Simulation summary

[G0W0 from r2SCAN] HfTa2TeO10 (I-4m2): G₀W₀ onset energy for fast impact ionization by hot electrons = 10.0 eV, calculated G0W0 band gap used for the impact ionization rates = 2.40 eV, onset of fast hole impact ionization (II) in one-shot GW = 6.6 eV, G0W0 electron lifetime at 15 eV above the CBM = 2.51 fs
[r2SCAN+U] CuAl2O4 (copper aluminum oxide) (I4_1/amd): r2SCAN+U BTE phonon MFP at 50% thermal conductivity accumulation at 300 K = 7.6 nm, four-phonon scattering fraction for heat-carrying modes at 300 K from the Boltzmann transport equation with r2SCAN+U = 13.1 %
[r2SCAN] TlBaCu4Se4 (thallium barium copper selenide) (Cmmm): formation energy per atom = -0.7 eV per atom
[r2SCAN+rVV10] (01-18) ordered RbBr0.5Cl2.5 surface (R-3m): surface energy = 0.2 J/m2
[r2SCAN] Na4Pd2O (sodium palladium oxide) (Pmma): atomic volume = 17 Å3/atom
[r2SCAN+rVV10] Ta9As (P4/nmm), (001) surface: work function φ = 4.8 eV
[r2SCAN+rVV10] InSiSe3 (C2/m): theoretical density = 3.84 g/cm3, energy relative to competing phases = 148 meV atom⁻¹, cohesive energy of the solid = 3.58 eV per atom
[r2SCAN+rVV10] Ir3GeTe (P4/nmm): formation energy per atom = 0.0 eV per atom
[r2SCAN+rVV10] CdGa2GeSb4 (I-4): modulus of elasticity in shear = 27 GPa, Young modulus = 69 GPa
[r2SCAN+rVV10] KSn3RuF3 (potassium tin ruthenium fluoride) (Pm-3m): theoretical density = 6.49 g/cm3, energy relative to competing phases = 133 meV atom⁻¹, cohesive energy of the solid = 4.21 eV per atom
[HSE06+D3] PtSnSe4 (platinum tin selenide) (P-3m1): atomic volume = 22 Å3/atom
[HSE06] Cu2GeO3 (C2221): atomic volume = 20 Å3/atom
[r2SCAN+rVV10] Tl2PdAs4Se8 (C2/c): bulk modulus = 21 GPa
[Boltzmann equation in r2SCAN, with As's mass set to 30] ThAsH (P-6m2), temperature: 300, mass of: As, mass: 30.0: r2SCAN Boltzmann-transport lattice thermal conductivity κ_lat at 300 K, averaged over x, y and z, with the mass of one element artificially changed = 33.39 W/mK, largest eigenvalue of κ_lat (r2SCAN, phonon BTE, T = 300 K, one element's mass altered) = 35.17 W/mK, lowest directional κL at 300 K (r2SCAN, phonon BTE, mass of one element altered) = 29.82 W/mK, κL,max/κL,min at 300 K (r²SCAN, BTE, mass of one element modified) = 1.18, isotopically pure average lattice thermal conductivity at 300 K (r2SCAN, BTE, one element's mass changed) = 33.42 W/mK, r²SCAN BTE mode-averaged phonon linewidth normalized by frequency at 300 K with mass substitution on one element = 0.47 %
[r2SCAN] Y-Cu-Ga compound Y4CuGa12 (Im-3m): energy width of the hyperbolic regime = 0.00 eV, CIE 1976 a,b chroma = 1, CIELAB L* = 87, color coordinate a* = 0.00, yellowness (b*) = 1, minimum ħω_p over polarizations = 4.29 eV
[HSE06+D3] RaSnSeS2 (Cmcm): atomic volume = 26 Å3/atom